DFT results

crystal & symmetry & functional & energy of formation [eV/atom] \\
\hline
Hg3SeS2 & Pnma, no. 62 & r2SCAN+rVV10 & -0.18 \\
NaZn2InTe4 & Pmn21 & r2SCAN meta-GGA & -0.62 \\